| crystal | space group | theory | wavenumber of the most intense infrared band [cm-1] | intensity of the strongest IR band [km/mol] | combined IR intensity of all vibrational modes [km/mol] | frequency of the highest polar LO mode [cm-1] |
|---|---|---|---|---|---|---|
| Ag₂In₂GeS₆ | Cc | r²SCAN | 400 | 268 | 2796 | 429 |
| TlGeS₂ | Pnma | r2SCAN+rVV10 and r2SCAN | 288 | 197 | 1305 | 433 |
| Ag₂Nb₄O₁₁ | R3c | r²SCAN | 156 | 3237 | 30934 | 868 |
| LT-ZrMo₂O₈ | - | r²SCAN | 723 | 3311 | 15905 | 1017 |
| Cu₃TaTeSe₃ | R3m | r²SCAN | 278 | 119 | 177 | 282 |
| La₂O₂(O₂) | C2/m | r²SCAN | 233 | 1208 | 4062 | 537 |
| Na₂NiAlF₇ | Imma | r2SCAN+U and HSE06 | 615 | 506 | 2629 | 713 |
| BiPdSbO₆ | P312 | r²SCAN | 502 | 4058 | 7874 | 649 |
| CaAl₂Cl₈ | I4₁/acd | r2SCAN+rVV10 and r2SCAN | 488 | 484 | 2260 | 544 |
| CsVO3 | Pbcm | r²SCAN | 687 | 1587 | 3427 | 999 |
| Ca2In2O5 | Ima2 | r²SCAN | 286 | 1154 | 5819 | 670 |
| ZrCl₄ | P2/c | r2SCAN+rVV10 and r2SCAN | 286 | 284 | 1077 | 432 |
| trigonal Te | - | r2SCAN+rVV10 and r2SCAN | 89 | 114 | 171 | 138 |
| Sr2MgCrN4 | Pmmn | r²SCAN | 710 | 2473 | 8655 | 951 |
| BaBiNbO₆ | P-31c | r²SCAN | 242 | 2803 | 8731 | 635 |
| LiGa(SeO₃)₂ | I-42d | r²SCAN | 735 | 1372 | 5725 | 856 |
| PbZr₃O₄F₆ | Fm-3m | r²SCAN | 374 | 6485 | 9650 | 644 |
| triplite LiCu(SO₄)F | - | r2SCAN and HSE06 | 1047 | 919 | 4602 | 1257 |
| α-Cu₂P₂O₇ | - | r2SCAN and HSE06 | 1022 | 2147 | 8661 | 1276 |
| AgZn₂GaSe₄ | I-42m | r²SCAN | 204 | 515 | 1370 | 268 |
| TeO₂ | P-1 | r²SCAN | 239 | 384 | 3063 | 756 |
| DyAl3Cl12 | P3112 | r2SCAN+rVV10 and r2SCAN | 578 | 476 | 2935 | 590 |
| Er2OS2 | P21/c | r²SCAN | 445 | 374 | 3164 | 509 |
| TaOF₃ | Cmcm | r2SCAN+rVV10 and r2SCAN | 679 | 1515 | 4430 | 1060 |